transition-state theory on r²SCAN+rVV10 (no better than guessing on published processes) run on pristine Mo(110) compared to a-SiO2 with a surface OH density of 4.1 per nm², initial uptake of bis(tert-butylimido)bis(dimethylamido)molybdenum after the inhibitor butylphosphonic acid (100 Pa; a full layer wherever it stays), precursor partial pressure 10 Pa (remark: this method missed its lab check on sticking probabilities; first steps on ideal surfaces, not a film's selectivity; one patch of a glass that a learned potential made; the slab has a lower form; this approach missed its lab check on selectivity; uptake on Mo(110) is rough; uptake on SiO2 is rough) finished: log10 of the uptake rate ratio of Mo(110) to SiO2 at 150 °C = -61.0, log10 of the uptake rate ratio of Mo(110) to SiO2 at 250 °C = -49.4, log10 of the uptake rate ratio of Mo(110) to SiO2 at 350 °C = -41.4